PBEsol run on perovskite SrTiO3 with 1 La for Sr and 1 Al for Ti in 4 formula units, lowest arrangement found, (111) film at +2% biaxial strain, space group P1, pseudocubic axes a ≤ b ≤ c (remark: the same calculation in r2SCAN+rVV10 missed its lab check; functionals disagree on how polar it is; for one orientation of the dopants; the cell is polar, so this may be a frozen ferroelectric's response; r2SCAN+rVV10 missed a lab check of how strain shifts anatase's soft mode; omits the quantum motion that keeps real SrTiO3 non-polar) finished: frequency of the a-polarised soft phonon = 69 cm^-1, wavenumber of the soft transverse optical phonon polarised along b = 69 cm^-1, soft-mode frequency (E ∥ c) = 123 cm^-1, ratio of the soft-mode dielectric strength to the ionic permittivity along a = 0.19, relative weight of the soft mode in the phonon part of the permittivity (E ∥ b) = 0.11, soft-mode dielectric strength normalised to the sum over all polar phonons (E ∥ c) = 0.64
LDA run on anatase TiO2 with 1 P for Ti and 1 N for O in 8 formula units, lowest arrangement found, stress-free, space group P1, the ideal anatase cell's axes a ≤ b (remark: the same calculation in r2SCAN+rVV10 missed its lab check; the cell is polar, so this may be a frozen ferroelectric's response) finished: frequency of the a-polarised soft phonon = 142 cm^-1, wavenumber of the soft transverse optical phonon polarised along b = 103 cm^-1, soft-mode frequency (E ∥ c) = 329 cm^-1, ratio of the soft-mode dielectric strength to the ionic permittivity along a = 0.17, relative weight of the soft mode in the phonon part of the permittivity (E ∥ b) = 0.13, soft-mode dielectric strength normalised to the sum over all polar phonons (E ∥ c) = 0.12
r²SCAN+rVV10 run on 8-formula-unit anatase TiO2 cell containing 4 In_Ti and 2 oxygen vacancies (V_O), most stable configuration found, cell and ions fully relaxed, C2/m symmetry, ideal anatase axes (a ≤ b) (remark: this method missed its lab check; the anatase cell is partly reconstructed) finished: frequency of the a-polarised soft phonon = 139 cm^-1, wavenumber of the soft transverse optical phonon polarised along b = 245 cm^-1, soft-mode frequency (E ∥ c) = 139 cm^-1, ratio of the soft-mode dielectric strength to the ionic permittivity along a = 0.22, relative weight of the soft mode in the phonon part of the permittivity (E ∥ b) = 0.34, soft-mode dielectric strength normalised to the sum over all polar phonons (E ∥ c) = 0.17
PBEsol run on rutile TiO2 with 2 In for Ti and 2 interstitial Li in 8 formula units, lowest arrangement found, stress-free, space group C2, the ideal rutile cell's axes a ≤ b (remark: the same calculation in r2SCAN+rVV10 missed its lab check; the cell is polar, so this may be a frozen ferroelectric's response; undoped rutile TiO2 comes out much too soft) finished: frequency of the a-polarised soft phonon = 128 cm^-1, wavenumber of the soft transverse optical phonon polarised along b = 112 cm^-1, soft-mode frequency (E ∥ c) = 59 cm^-1, ratio of the soft-mode dielectric strength to the ionic permittivity along a = 0.11, relative weight of the soft mode in the phonon part of the permittivity (E ∥ b) = 0.11, soft-mode dielectric strength normalised to the sum over all polar phonons (E ∥ c) = 0.23
LDA run on defective SrTiO3 in the perovskite structure with 1 Sr vacancy and 1 Ti-site W per 4 f.u., lowest-energy configuration found, zero stress, space group P1, pseudocubic axes with a ≤ b ≤ c (remark: the same calculation in r2SCAN+rVV10 missed its lab check; the cell is polar, so this may be a frozen ferroelectric's response; omits the quantum motion that keeps real SrTiO3 non-polar) finished: frequency of the a-polarised soft phonon = 78 cm^-1, wavenumber of the soft transverse optical phonon polarised along b = 55 cm^-1, soft-mode frequency (E ∥ c) = 128 cm^-1, ratio of the soft-mode dielectric strength to the ionic permittivity along a = 0.17, relative weight of the soft mode in the phonon part of the permittivity (E ∥ b) = 0.15, soft-mode dielectric strength normalised to the sum over all polar phonons (E ∥ c) = 0.13
LDA run on anatase TiO2 with 2 La for Ti and 1 O vacancy in 8 formula units, lowest arrangement found, stress-free, space group P1, the ideal anatase cell's axes a ≤ b (remark: the same calculation in r2SCAN+rVV10 missed its lab check; the anatase cell is probably only metastable; the anatase cell is partly reconstructed) finished: frequency of the a-polarised soft phonon = 215 cm^-1, wavenumber of the soft transverse optical phonon polarised along b = 646 cm^-1, soft-mode frequency (E ∥ c) = 392 cm^-1, ratio of the soft-mode dielectric strength to the ionic permittivity along a = 0.13, relative weight of the soft mode in the phonon part of the permittivity (E ∥ b) = 0.10, soft-mode dielectric strength normalised to the sum over all polar phonons (E ∥ c) = 0.10
r²SCAN+rVV10 run on RP-type layered perovskite Sr3Hf2O7, (001) film at 0% biaxial strain, space group Cmc21, the ideal Ruddlesden-Popper cell's axes a ≤ b (remark: this method missed its lab check; r2SCAN+rVV10 missed a lab check of how strain shifts anatase's soft mode) finished: frequency of the a-polarised soft phonon = 124 cm^-1, wavenumber of the soft transverse optical phonon polarised along b = 124 cm^-1, soft-mode frequency (E ∥ c) = 151 cm^-1, ratio of the soft-mode dielectric strength to the ionic permittivity along a = 0.17, relative weight of the soft mode in the phonon part of the permittivity (E ∥ b) = 0.17, soft-mode dielectric strength normalised to the sum over all polar phonons (E ∥ c) = 0.16
PBEsol run on perovskite CaTiO3 with 2 Ti replaced by Zr in a supercell of 8 formula units, one SQS supercell relaxed to zero stress, P1 symmetry, pseudocubic a ≤ b ≤ c (remark: the same calculation in r2SCAN+rVV10 missed its lab check; functionals give different space groups; the cell is polar, so this may be a frozen ferroelectric's response) finished: frequency of the a-polarised soft phonon = 44 cm^-1, wavenumber of the soft transverse optical phonon polarised along b = 115 cm^-1, soft-mode frequency (E ∥ c) = 48 cm^-1, ratio of the soft-mode dielectric strength to the ionic permittivity along a = 0.66, relative weight of the soft mode in the phonon part of the permittivity (E ∥ b) = 0.38, soft-mode dielectric strength normalised to the sum over all polar phonons (E ∥ c) = 0.13
PBEsol run on perovskite SrHfO3, (001) film at -2% biaxial strain, space group P21/m, pseudocubic axes a ≤ b (remark: the same calculation in r2SCAN+rVV10 missed its lab check; r2SCAN+rVV10 missed a lab check of how strain shifts anatase's soft mode) finished: frequency of the a-polarised soft phonon = 133 cm^-1, wavenumber of the soft transverse optical phonon polarised along b = 135 cm^-1, soft-mode frequency (E ∥ c) = 171 cm^-1, ratio of the soft-mode dielectric strength to the ionic permittivity along a = 0.20, relative weight of the soft mode in the phonon part of the permittivity (E ∥ b) = 0.18, soft-mode dielectric strength normalised to the sum over all polar phonons (E ∥ c) = 0.34
PBEsol run on RP-type layered perovskite Ba4Sn3O10, fully relaxed, space group I4/mmm, axes of the ideal Ruddlesden-Popper cell with a ≤ b (remark: the same calculation in r2SCAN+rVV10 missed its lab check) finished: frequency of the a-polarised soft phonon = 120 cm^-1, wavenumber of the soft transverse optical phonon polarised along b = 120 cm^-1, soft-mode frequency (E ∥ c) = 134 cm^-1, ratio of the soft-mode dielectric strength to the ionic permittivity along a = 0.23, relative weight of the soft mode in the phonon part of the permittivity (E ∥ b) = 0.23, soft-mode dielectric strength normalised to the sum over all polar phonons (E ∥ c) = 0.44
LDA run on perovskite BaTiO3, (111) film at -2% biaxial strain, space group R3m, pseudocubic axes a ≤ b ≤ c (remark: the same calculation in r2SCAN+rVV10 missed its lab check; the cell is polar, so this may be a frozen ferroelectric's response; r2SCAN+rVV10 missed a lab check of how strain shifts anatase's soft mode) finished: frequency of the a-polarised soft phonon = 133 cm^-1, wavenumber of the soft transverse optical phonon polarised along b = 133 cm^-1, soft-mode frequency (E ∥ c) = 127 cm^-1, ratio of the soft-mode dielectric strength to the ionic permittivity along a = 0.53, relative weight of the soft mode in the phonon part of the permittivity (E ∥ b) = 0.53, soft-mode dielectric strength normalised to the sum over all polar phonons (E ∥ c) = 0.86
r²SCAN+rVV10 run on rutile TiO2/ZrO2 (100) superlattice, 1 and 1 cation planes in turn, stress-free, space group Cmc21, the ideal rutile cell's axes (remark: this method missed its lab check; the cell is polar, so this may be a frozen ferroelectric's response; undoped rutile TiO2 comes out much too soft) finished: frequency of the a-polarised soft phonon = 185 cm^-1, wavenumber of the soft transverse optical phonon polarised along b = 185 cm^-1, soft-mode frequency (E ∥ c) = 42 cm^-1, ratio of the soft-mode dielectric strength to the ionic permittivity along a = 0.41, relative weight of the soft mode in the phonon part of the permittivity (E ∥ b) = 0.41, soft-mode dielectric strength normalised to the sum over all polar phonons (E ∥ c) = 0.31